tetragonal Zr3Fe2Ir [P4/mmm], (110) slab, t_film = 6.8 Å / DFT-r2SCAN / workfunction: 4.03 eV
LaFeAl4 [Pmma], (001) surface, 20.7 Å film / optPBE-vdW / workfunction: 3.24 eV
ScPdAg [I4mm], (110) surface, 9.7 Å film / r²SCAN+rVV10 / workfunction: 3.95 eV
Mg4Pt2GaGe, (11-20)-oriented slab, ~11 Å thick, indexed on the ordered crystal's axes, outermost Mg replaced by Ag / DFT-r2SCAN / workfunction: 4.65 eV
Ni3Sn-type La3Al [P63/mmc], (0001) slab, t_film = 5.4 Å / WC / workfunction: 2.41 eV
tetragonal BaIn2Ir4Sn4 [I-42m], (001) slab, t_film = 9.6 Å / DFT-HSE06 (remark: doubtful: the k-mesh, or the interpolation on it, may be too coarse) / workfunction: 4.62 eV
orthorhombic Ca2MgPt2 [Immm], (100) slab, t_film = 4.3 Å / HSEsol / workfunction: 3.29 eV
PaCl4, (001) film, about 8 Å thick, with Br for the outermost Cl / DFT-PBEsol (remark: doubtful) / workfunction: 4.48 eV
tetragonal Ti5In2Bi [I4/mmm], (100) slab, t_film = 4.2 Å / DFT-HSE06 / workfunction: 4.05 eV
tetragonal NbAu2 [I4/mmm], (001) slab, t_film = 12.1 Å / DFT-r2SCAN / workfunction: 4.34 eV
triclinic V2Ni13 [P-1], (001) slab, t_film = 12.3 Å / DFT-HSE06 / workfunction: 4.35 eV
cubic CaYIr [F-43m], (110) slab, t_film = 11.9 Å / r²SCAN+D3(BJ)-ATM+SOC / workfunction: 3.05 eV
orthorhombic Rh3Ga [Pmmn], (100) slab, t_film = 8.7 Å / DFT-HSE06 / workfunction: 4.66 eV
tetragonal PdNiCu [I4mm], (110) slab, t_film = 9.4 Å / vdW-DF-cx / workfunction: 4.83 eV
hexagonal Pd6SnSb2 [P-62m], (10-10) slab, t_film = 6.4 Å / DFT-PBEsol / workfunction: 4.63 eV
monoclinic ScZr2Au6 [C2/m], (010) slab, t_film = 7.7 Å / DFT-HSE06 / workfunction: 4.49 eV